Computed values

When the F_O-Hf_La associate in A-type La2O3 (charge -1, spin 1/2, on the O site with 6 La at a mean 2.73 Å, about C1 symmetry, nucleus: La with 6 O at 2.35 to 2.91 Å and 1 F at 2.76 Å, with the most spin) is calculated with DD-PBE0 on HSE06 geometries (remark: the cell is far too small for this state; the isotropic part lacks core polarization), the A_iso(¹³⁹La) is 37.6 MHz and the b(¹³⁹La) (A∥ = a_iso + 2b) is 8.99 MHz.